Formula, Method, Remark, Activation energy relative to the separately adsorbed reactants [eV]
surface step RhCl(PF₃)₂* + B* → Rh(PF₃)₂* + BCl* on the (100) face of rhodium, r2SCAN+rVV10//rev-vdW-DF2, "the same calculation in rev-vdW-DF2 missed its lab check; a bond is so stretched that an adsorbate may be little more than its pieces; the barrier may be far too high, as the path may not begin at the reactant's lowest pose", 1.17